{"formula": "CaMg3As2N6", "sg": "P1, #1", "xc": "r²SCAN", "crystallographic density D_x [g/cm3]": 3.776, "mean nearest-neighbour (NN) spacing [Å]": 1.898, "unit cell dimension a [Å]": 5.076, "unit-cell edge length b [Å]": 5.883, "lattice parameter c [Å]": 5.891, "average distance from Mg to its 4 nearest neighbors [Å]": 2.106}
{"formula": "Ti2Tl", "sg": "I4/mmm, #139", "xc": "r²SCAN", "crystallographic density D_x [g/cm3]": 8.913, "mean nearest-neighbour (NN) spacing [Å]": 2.854, "unit cell dimension a [Å]": 3.384, "lattice parameter c [Å]": 9.767, "mean bond length between the Ti site and its 9 nearest neighbours [Å]": 2.909}
{"formula": "SrOs2O6", "sg": "P-31m", "xc": "r²SCAN", "crystallographic density D_x [g/cm3]": 7.494, "mean nearest-neighbour (NN) spacing [Å]": 2.012, "unit cell dimension a [Å]": 5.308, "lattice parameter c [Å]": 5.122, "mean bond length between the Os site and its 6 nearest neighbours [Å]": 1.946}
{"formula": "MgYAu2Hg2", "sg": "P-3m1, #164", "xc": "r²SCAN", "crystallographic density D_x [g/cm3]": 11.78, "mean nearest-neighbour (NN) spacing [Å]": 2.881, "unit cell dimension a [Å]": 4.743, "lattice parameter c [Å]": 6.570, "mean bond length between the Hg site and its 10 nearest neighbours [Å]": 3.054}
{"formula": "zircon-type GdAsO4", "xc": "PBEsol", "crystallographic density D_x [g/cm3]": 6.091, "mean nearest-neighbour (NN) spacing [Å]": 1.803, "unit cell dimension a [Å]": 7.138, "lattice parameter c [Å]": 6.338, "mean bond length between the As site and its 4 nearest neighbours [Å]": 1.699, "observed": "a = 7.138, c = 6.353 Å (zircon)"}
{"formula": "Hf3C2", "sg": "P-3m1, #164", "xc": "r²SCAN", "crystallographic density D_x [g/cm3]": 12.50, "mean nearest-neighbour (NN) spacing [Å]": 2.256, "unit cell dimension a [Å]": 3.293, "lattice parameter c [Å]": 7.914, "average distance from the Hf site to the atoms in its nearest-neighbour shell [Å]": 2.290}
{"formula": "WRe2S5Te", "sg": "P3m1, #156", "xc": "r2SCAN+D3(BJ)", "crystallographic density D_x [g/cm3]": 8.274, "mean nearest-neighbour (NN) spacing [Å]": 2.430, "unit cell dimension a [Å]": 3.218, "lattice parameter c [Å]": 18.89, "average distance from the Re site to the atoms in its nearest-neighbour shell [Å]": 2.371}
{"formula": "MgMn3STe3", "sg": "Amm2, #38", "xc": "r²SCAN", "remark": "not the ground state", "crystallographic density D_x [g/cm3]": 4.213, "mean nearest-neighbour (NN) spacing [Å]": 2.618, "unit cell dimension a [Å]": 4.379, "unit-cell edge length b [Å]": 8.785, "lattice parameter c [Å]": 12.38, "mean bond length between the Mn site and its 4 nearest neighbours [Å]": 2.675}
{"formula": "LuAl2Ga2N5", "sg": "R3m", "xc": "r²SCAN", "crystallographic density D_x [g/cm3]": 6.094, "mean nearest-neighbour (NN) spacing [Å]": 1.940, "unit cell dimension a [Å]": 3.216, "lattice parameter c [Å]": 40.01, "mean bond length between the Lu site and its 4 nearest neighbours [Å]": 2.126}
{"formula": "In4Co4BiSb3", "sg": "P-43m, #215", "case": "-1% uniaxial strain along [110]", "xc": "r²SCAN", "crystallographic density D_x [g/cm3]": 8.907, "mean nearest-neighbour (NN) spacing [Å]": 2.650, "shortest Bi–neighbor distance in the first coordination shell [Å]": 2.736, "longest Bi–X distance (X = first-shell neighbor) [Å]": 3.114, "strain averaged over the two transverse directions [%]": 0.344}
{"formula": "ordered AlTe0.75Se0.25At", "sg": "P1, #1", "xc": "r2SCAN+D3(BJ)", "crystallographic density D_x [g/cm3]": 5.268, "mean nearest-neighbour (NN) spacing [Å]": 2.564, "unit cell dimension a [Å]": 8.175, "unit-cell edge length b [Å]": 8.215, "lattice parameter c [Å]": 8.546, "average distance from Se to its 3 nearest neighbors [Å]": 2.472}
{"formula": "Sr2PdGe", "sg": "Amm2, #38", "xc": "r²SCAN", "crystallographic density D_x [g/cm3]": 5.071, "mean nearest-neighbour (NN) spacing [Å]": 2.828, "unit cell dimension a [Å]": 4.578, "unit-cell edge length b [Å]": 4.796, "lattice parameter c [Å]": 10.57, "mean bond length between the Sr site and its 13 nearest neighbours [Å]": 3.617}
{"formula": "Ru2Ge", "sg": "Fm-3m, #225", "xc": "r²SCAN", "crystallographic density D_x [g/cm3]": 9.758, "mean nearest-neighbour (NN) spacing [Å]": 2.476, "unit cell dimension a [Å]": 5.719, "mean bond length between the Ru site and its 10 nearest neighbours [Å]": 2.706}
{"formula": "Ta4N2PAs", "sg": "P-6m2, #187", "xc": "PBEsol", "crystallographic density D_x [g/cm3]": 13.29, "mean nearest-neighbour (NN) spacing [Å]": 2.282, "unit cell dimension a [Å]": 3.258, "lattice parameter c [Å]": 11.66, "mean bond length between the Ta site and its 3 nearest neighbours [Å]": 2.183}
{"formula": "MgMn3OTe3", "sg": "C2, #5", "xc": "PBEsol", "crystallographic density D_x [g/cm3]": 5.372, "mean nearest-neighbour (NN) spacing [Å]": 2.327, "unit cell dimension a [Å]": 8.044, "unit-cell edge length b [Å]": 11.71, "lattice parameter c [Å]": 3.871, "lattice parameter β (conventional cell) [deg]": 94.32}
{"formula": "Ga3PAsSb", "sg": "P3m1, #156", "xc": "r²SCAN", "crystallographic density D_x [g/cm3]": 5.068, "mean nearest-neighbour (NN) spacing [Å]": 2.449, "unit cell dimension a [Å]": 4.070, "lattice parameter c [Å]": 19.95, "mean bond length between the Ga site and its 4 nearest neighbours [Å]": 2.495}